Calculated properties

When Ga3La3Rh2 (P-62m, No. 189) is calculated with PBEsol, the mass density is 7.713 g/cm³, the average nearest-neighbor distance is 2.837 Å, the cell parameter a is 7.143 Å, the length of lattice vector c is 4.052 Å and the average distance from Ga to its 10 nearest neighbors is 3.091 Å.
When a (10-10) slab of MgSr5 (R32, No. 155) (6.0 Å slab) is calculated with vdW-DF-C09 (remark: doubtful: it includes the strain energy of another functional's geometry), the surface energy per unit area is 0.62 J m-2.